{"formula": "monoclinic Ba3Au2Si4 (barium gold silicide)", "sg": "C2/m, monoclinic", "xc": "r2SCAN", "elastic constant (C46) [GPa]": -1.4}
{"formula": "orthorhombic Sc3IrO (scandium iridium oxide)", "sg": "Cmcm, orthorhombic", "xc": "r2SCAN", "elastic constant (C11) [GPa]": 164, "elastic constant (C12) [GPa]": 110, "elastic constant (C13) [GPa]": 91.3, "elastic constant (C22) [GPa]": 204, "elastic constant (C23) [GPa]": 111, "elastic constant (C33) [GPa]": 211}